DFT results

We ran ωB97X-D3(BJ) on gaseous GeBr2I (name: dibromoiodogermyl radical) and found that its center–ligand internuclear distance R(Ge–Br) is 2.297 Å, its r(Ge-I) is 2.488 Å, its angle between two Ge–Br bonds is 108 deg and its θ_Br-Ge-I is 110 deg.
We ran PBE0-D3(BJ) on gaseous GeBr2 and found that its Ge-Br bond distance, center to ligand is 2.337 Å, its intrinsic atomic orbital (IAO) charge of the central Ge atom is 0.48 e and its Bader charge of the central Ge atom is 0.99 e.
When gaseous GeBrI3 (name: bromotriiodogermane) is calculated with ωB97X-D3(BJ), the r(Ge-Br) is 2.278 Å, the center–ligand internuclear distance R(Ge–I) is 2.464 Å, the θ_Br-Ge-I is 109 deg and the angle between two Ge–I bonds is 110 deg.